Simulation summary

Bi2WO6 (space group Aea2) by r2SCAN+U -> calculated dE_g/d ln V 6.02 eV, band gap pressure coefficient -85.8 meV per GPa, calculated dE_g^dir/d ln V 6.02 eV
ordered Ge0.125Si0.875 (space group P-43m, No. 215) by DFT-r2SCAN -> calculated dE_g/d ln V 1.95 eV, band gap pressure coefficient -20.7 meV per GPa, calculated dE_g^dir/d ln V 1.95 eV
Al2ScCON (space group R3m, No. 160) by DFT-r2SCAN -> calculated dE_g/d ln V -0.13 eV, band gap pressure coefficient 0.7 meV per GPa, calculated dE_g^dir/d ln V -3.80 eV